Crystal, Symmetry, System, Method, Remark, Result
Co4Si5, I4/mmm, -, SevenNet-0 (machine-learned potential), -, shear modulus (Hill average) 39.24 GPa; Young's modulus (Hill average) 111.3 GPa; elastic constant C11 375.0 GPa; elastic constant C12 122.1 GPa; elastic constant C13 206.8 GPa; elastic constant C33 243.2 GPa
Rh3Ru5, I-4m2, -, PET-OMAD-S (machine-learned potential), -, shear modulus (Hill average) 201.1 GPa; Young's modulus (Hill average) 494.4 GPa; elastic constant C11 527.7 GPa; elastic constant C12 191.0 GPa; elastic constant C13 194.6 GPa; elastic constant C33 523.0 GPa
ordered LiCNSe0.5S0.5, #1, P1 order with 67% unlike pairs, SevenNet-0 (machine-learned potential), -, shear modulus (Hill average) 3.51 GPa; Young's modulus (Hill average) 9.55 GPa; highest zone-centre vibration of the computed cell 2161 cm⁻¹; energy relative to the Pm order -0.418 meV/atom; Poisson's ratio (Hill average) 0.359; longitudinal speed of sound in a polycrystal 3.143 km/s
Sc6O6SeS2, #162, -, PBEsol, -, shear modulus (Hill average) 76.38 GPa; Young's modulus (Hill average) 194.8 GPa; elastic constant C11 235.7 GPa; elastic constant C12 104.0 GPa; elastic constant C13 94.64 GPa
Co2Cu4AgTi, #25, -, MACE-MPA-0 (machine-learned potential), -, shear modulus (Hill average) 40.52 GPa; Young's modulus (Hill average) 110.0 GPa; Poisson's ratio (Hill average) 0.358; longitudinal speed of sound in a polycrystal 4.655 km/s; transverse speed of sound in a polycrystal 2.192 km/s; elastic Debye temperature 312.4 K
VMo2, #164, -, PET-OMat-S (machine-learned potential), -, shear modulus (Hill average) 83.37 GPa; Young's modulus (Hill average) 223.3 GPa; energy relative to the I4/mmm structure 11.15 meV/atom; Poisson's ratio (Hill average) 0.339; longitudinal speed of sound in a polycrystal 6.177 km/s; transverse speed of sound in a polycrystal 3.047 km/s
CMn2, #164, -, SevenNet-0 (machine-learned potential), -, shear modulus (Hill average) 79.56 GPa; Young's modulus (Hill average) 215.2 GPa; elastic constant C11 345.9 GPa; elastic constant C12 138.6 GPa; elastic constant C13 223.8 GPa; elastic constant C33 358.2 GPa
Mg2Hg3ZnS6, P3m1, on the lattice of Cd2Hg3ZnS6, PBEsol, -, shear modulus (Hill average) 18.75 GPa; Young's modulus (Hill average) 50.25 GPa; elastic constant C11 77.40 GPa; elastic constant C12 42.02 GPa; elastic constant C13 34.83 GPa
La2Co2PbGe3Si2, Cm, -, MACE-MPA-0 (machine-learned potential), -, shear modulus (Hill average) 41.80 GPa; Young's modulus (Hill average) 108.5 GPa; highest zone-centre vibration of the computed cell 322.9 cm⁻¹; energy relative to the C2 order -5.221 meV/atom; Poisson's ratio (Hill average) 0.298; longitudinal speed of sound in a polycrystal 4.411 km/s
Cd2SnS2Te, #156, -, PET-MAD-S 1.6 (machine-learned potential), -, shear modulus (Hill average) 19.07 GPa; Young's modulus (Hill average) 51.34 GPa; elastic constant C11 82.08 GPa; elastic constant C12 48.13 GPa; elastic constant C13 38.55 GPa; elastic constant C33 85.81 GPa
Co3Pt4Cu, #123, -, MACE-MPA-0 (machine-learned potential), -, shear modulus (Hill average) 97.39 GPa; Young's modulus (Hill average) 254.8 GPa; elastic constant C11 396.1 GPa; elastic constant C12 106.9 GPa; elastic constant C13 176.3 GPa; elastic constant C33 286.0 GPa
USbS, #129, -, MACE-MPA-0 (machine-learned potential), -, shear modulus (Hill average) 50.59 GPa; Young's modulus (Hill average) 123.8 GPa; elastic constant C11 137.8 GPa; elastic constant C12 80.11 GPa; elastic constant C13 23.15 GPa; elastic constant C33 149.3 GPa
Ba2IrPtIn4, #38, -, PET-OMat-S (machine-learned potential), -, shear modulus (Hill average) 18.79 GPa; Young's modulus (Hill average) 49.69 GPa; Poisson's ratio (Hill average) 0.322; longitudinal speed of sound in a polycrystal 2.912 km/s; transverse speed of sound in a polycrystal 1.491 km/s; elastic Debye temperature 164.7 K
Ru2CoPt4Cu, #123, -, r²SCAN, doubtful, shear modulus (Hill average) 92.65 GPa; Young's modulus (Hill average) 244.4 GPa; elastic constant C11 297.8 GPa; elastic constant C12 178.1 GPa; elastic constant C13 186.2 GPa; elastic constant C33 334.7 GPa
ZrV2S4, #8, -, MACE-MPA-0 (machine-learned potential), -, shear modulus (Hill average) 46.27 GPa; Young's modulus (Hill average) 114.8 GPa; Poisson's ratio (Hill average) 0.240; longitudinal speed of sound in a polycrystal 5.558 km/s; transverse speed of sound in a polycrystal 3.251 km/s; elastic Debye temperature 414.1 K
Mg2BO3F, #167, -, PBEsol, -, shear modulus (Hill average) 18.66 GPa; Young's modulus (Hill average) 51.77 GPa; elastic constant C11 154.0 GPa; elastic constant C12 65.57 GPa; elastic constant C13 51.89 GPa